Computed values

cubic CuF$_{3}$ (copper trifluoride) (#204)
functional: r2SCAN
highest phonon frequency ω$_{max}$: 612 cm-1
highest zone-center longitudinal optical phonon frequency: 612 cm-1
average phonon frequency: 307 cm-1
Debye characteristic temperature from the first moment of the phonon spectrum: 588 K
largest phonon band gap: 60 cm-1
energy of zero-point lattice vibrations: 57.0 meV per atom

orthorhombic Mn$_{2}$SnO$_{4}$ (manganese orthostannate) (#74), temperature: 600 K
functional: r2SCAN+U
κ$_{L}$ along a: 5.8 W/(m K)
κ$_{L}$ along b: 7.5 W/(m K)
κ$_{ph}$ ∥ c: 5.6 W/(m K)

BaAsSe2 (C2)
functional: r2SCAN+rVV10
remark: without LO-TO splitting
highest optical phonon frequency at Γ: 257 cm-1

trigonal GaSiPS (#156)
functional: r2SCAN+rVV10
specific heat capacity at constant volume c$_{V}$ (T = 298 K): 0.526 J/(g K)

Cu6Fe2SnS8 (P-4m2), at 300 K
functional: r2SCAN
κ$_{L}$ along a: 4.2 W/(m K)
κ$_{L}$ along b: 4.2 W/(m K)
κ$_{ph}$ ∥ c: 4.3 W/(m K)

monoclinic Fe(SeO$_{4}$)F (#15), temperature: 600 K
functional: r2SCAN+U
ω at 50% κ$_{ph}$ accumulation (100 nm grains): 78 cm-1
ω at 90% κ$_{ph}$ accumulation (100 nm grains): 326 cm-1

monoclinic LiBa$_{2}$GaS$_{4}$ (#11), mobile electrons
functional: HSE06 + spin-orbit coupling
S at carrier concentration 1e+18 cm⁻³ and T = 300 K: -403 μV K⁻¹
S at carrier concentration 1e+19 cm⁻³ and T = 300 K: -212 μV K⁻¹
S at carrier concentration 1e+20 cm⁻³ and T = 300 K: -68 μV K⁻¹

tetragonal MgGaAlSe$_{4}$ (#82)
functional: r2SCAN+rVV10 and r2SCAN
remark: signs depend on the cell's orientation
piezoelectric tensor component e$_{14}$: 0.14 C m⁻²
piezoelectric tensor component e$_{15}$: -0.01 C m⁻²
piezoelectric tensor component e$_{31}$: -0.03 C m⁻²
piezoelectric tensor component e$_{36}$: 0.22 C m⁻²

PrIr2Ge2 (P4/nmm)
functional: r2SCAN
square root of the per-axis mean-square displacement (MSD) of Pr at 0 K: 0.035 Å
square root of the per-axis mean-square displacement (MSD) of Ir at 0 K: 0.030 Å
square root of the per-axis mean-square displacement (MSD) of Ge at 0 K: 0.038 Å

Cs2NaAsO4 (#11), CB electrons
functional: HSE06 + spin-orbit coupling
S at carrier concentration 1e+18 cm⁻³ and T = 300 K: -373 μV K⁻¹
S at carrier concentration 1e+19 cm⁻³ and T = 300 K: -186 μV K⁻¹
S at carrier concentration 1e+20 cm⁻³ and T = 300 K: -57 μV K⁻¹

Y3AlO6 (R-3)
functional: r2SCAN
formation energy relative to the convex hull: 59 meV per atom
energy of cohesion: 7.00 eV atom⁻¹
theoretical density: 4.96 g cm⁻³

TeSe (P1), at 600 K
functional: r2SCAN+rVV10
Λ$_{median}$ of heat-carrying phonons: 10 nm
median v$_{g}$ of heat-carrying phonons: 1.8 km s⁻¹
median lifetime of heat-carrying phonons: 5.4 ps